| formula | space group | system | functional | remark | surface energy γ [J/m^2] |
|---|---|---|---|---|---|
| Zn3Ti2O7 | Cmc21, orthorhombic | (001) slab, another cut | r2SCAN | may be polar | 2.31 |